DFT results

When PbTe (phase not stated) is measured, the electron affinity is 4.6 eV (77 K). With revTPSS, we obtain for a (010)-oriented PbTe surface (space group No. 194) (15.5 Å thick film) an E_vac − E_CBM of 4.25 eV.
Calculations on a (11-20)-oriented Al2CS surface (space group No. 166) (6.4 Å thick film) with GGA-PBEsol yield an E_vac − E_CBM of 4.30 eV.
With GGA-PBE, we obtain for a free-standing 2D crystal of Ga6Te3SeS2 (remark: doubtful) an E_vac − E_CBM of 4.51 eV.
In experiments on CdSe (wurtzite, P63mc), the electron affinity is 4.95 eV (300 K). With GGA-PBE, we obtain for a (11-20)-oriented surface of cadmoselite (CdSe) (4.3 Å thick film) an E_vac − E_CBM of 3.74 eV.
With GGA-PBE, we obtain for a (010)-oriented TaNbP2 surface (space group No. 7) (14.1 Å thick film) an E_vac − E_CBM of 4.08 eV.
Calculations on a (100)-oriented Zn3SSe2 surface (space group No. 36) (17.6 Å thick film) with PBE+D3(BJ) yield an E_vac − E_CBM of 3.79 eV.
Calculations on a (111)-oriented β-PbF2 surface (6.8 Å thick film) with r²SCAN yield an E_vac − E_CBM of 1.84 eV.
When GeTe (R3m) is measured, the electron affinity is 4.2 eV (2e+20 carriers per cm³, from Al-Al2O3-GeTe junction, tunnelling). With LDA, we obtain for a free-standing 2D crystal of GeTe (space group No. 72) (thickness of 2 layers) an E_vac − E_CBM of 4.88 eV.
Calculations on a (110)-oriented HfSnS4 surface (space group No. 88) (6.6 Å thick film) with WC yield an E_vac − E_CBM of 5.35 eV.
Calculations on a (11-20)-oriented CdHgZnS3 surface (space group No. 156) (4.0 Å thick film) with GGA-PBE yield an E_vac − E_CBM of 3.94 eV.
With PBE+D3(BJ), we obtain for a sheet of Sb2STe2 (space group R3m) (2 layers) (remark: doubtful) an E_vac − E_CBM of 3.89 eV.
With GGA-PBE, we obtain for a (11-20)-oriented Mg2SSe surface (space group No. 156) (6.2 Å thick film) an E_vac − E_CBM of 3.14 eV.
Calculations on a free-standing 2D crystal of InGaSe2 (space group No. 164) (1L) with r²SCAN+D4 (remark: doubtful) yield an E_vac − E_CBM of 4.28 eV.
With HSE, we obtain for the (11-20) surface of ZnInAlS4 (space group R3m) (7.9 Å film) an E_vac − E_CBM of 4.00 eV.
With GGA-PBE, we obtain for a (001)-oriented YNbO4 surface (space group No. 13) (10.5 Å thick film) an E_vac − E_CBM of 3.83 eV.
Calculations on a free-standing 2D crystal of SnSSe (space group No. 12) (thickness of 2 layers) with HSE yield an E_vac − E_CBM of 5.12 eV.